Calculated properties

According to r2SCAN+U, AgCu3Ni4O12 in Im-3 has an Ag local moment of -0.29 μ_B, a Ni local moment of 1.12 μ_B and an O local moment of -0.19 μ_B.